DFT results

glassy Fe-P-W (18 at.% P and 7 at.% W, balance Fe)
functional: DFT-r2SCAN
remark: a learned potential made the glass
E-modulus: 138.020 GPa

amorphous Zr74Mo26
functional: DFT-r2SCAN
remark: a learned potential made the glass
E-modulus: 56.131 GPa

glassy W₃Zr
functional: DFT-r2SCAN
remark: a learned potential made the glass
E-modulus: 125.706 GPa

amorphous Fe47Co30B23
functional: DFT-r2SCAN
remark: a learned potential made the glass
E-modulus: 164.003 GPa

glassy Cu-Nb (28 at.% Nb, balance Cu)
functional: DFT-r2SCAN
remark: a learned potential made the glass
E-modulus: 91.101 GPa

amorphous Ni61Zr21Hf18
functional: DFT-r2SCAN
remark: a learned potential made the glass; the density missed its lab check
E-modulus: 89.814 GPa
mean coordination by solid-angle shells: 11.977
mean bond length by solid-angle shells: 2.752 Å

amorphous Co76B24
functional: DFT-r2SCAN
remark: a learned potential made the glass
E-modulus: 168.116 GPa

Mg₈Ag₂Au (space group C2/m, no. 12)
functional: DFT-r2SCAN
E-modulus: 66.3 GPa
Poisson's coefficient ν: 0.29
universal anisotropy factor A_U: 0.98

amorphous Fe64B24Ta12
functional: DFT-r2SCAN
remark: a learned potential made the glass; the density missed its lab check
E-modulus: 150.131 GPa
mean coordination by solid-angle shells: 11.940
mean bond length by solid-angle shells: 2.492 Å

glassy Fe-B-Nb-Ge (18 at.% B, 7 at.% Nb and 6 at.% Ge, balance Fe)
functional: DFT-r2SCAN
remark: a learned potential made the glass; the density missed its lab check
E-modulus: 146.179 GPa
mean coordination by solid-angle shells: 12.025
mean bond length by solid-angle shells: 2.513 Å

glassy Fe-B-Si-Zr (13 at.% B, 7 at.% Si and 7 at.% Zr, balance Fe)
functional: DFT-r2SCAN
remark: a learned potential made the glass; the density missed its lab check
E-modulus: 138.618 GPa
mean coordination by solid-angle shells: 12.180
mean bond length by solid-angle shells: 2.558 Å

amorphous Cu67Ta28Si5
functional: DFT-r2SCAN
remark: a learned potential made the glass
E-modulus: 106.478 GPa

glassy Fe-B-Nb (27 at.% B and 16 at.% Nb, balance Fe)
functional: DFT-r2SCAN
remark: a learned potential made the glass; the density missed its lab check
E-modulus: 168.861 GPa
mean coordination by solid-angle shells: 11.885
mean bond length by solid-angle shells: 2.497 Å

glassy Mo-Ni-P (18 at.% Ni and 14 at.% P, balance Mo)
functional: DFT-r2SCAN
remark: a learned potential made the glass
E-modulus: 152.652 GPa

glassy Cu-Mo (48 at.% Mo, balance Cu)
functional: DFT-r2SCAN
remark: a learned potential made the glass
E-modulus: 106.157 GPa

glassy Fe-Nb-B (20 at.% Nb and 14 at.% B, balance Fe)
functional: DFT-r2SCAN
remark: a learned potential made the glass; the density missed its lab check
E-modulus: 130.117 GPa
mean coordination by solid-angle shells: 12.255
mean bond length by solid-angle shells: 2.593 Å